Computed values

Crystal; Case; Functional; Remark; E_ads before reaction (negative = bound) [eV]; Energy of the separated products relative to the separated reactants [eV]; Final-state energy before desorption, relative to the separated reactants [eV]; E_des(product) [eV]
H-terminated Si(111) with one H per top-layer Si atom; etch step (*Si)SiH2Cl + HF(g) → *SiH + SiH2ClF(g) (HF breaking the last Si-Si back bond), 1.15 nm² supercell; ωB97M-V//r2SCAN+rVV10 with a CCSD(T) cluster correction; not checked against measurements; -0.21; -1.06; -1.27; 0.21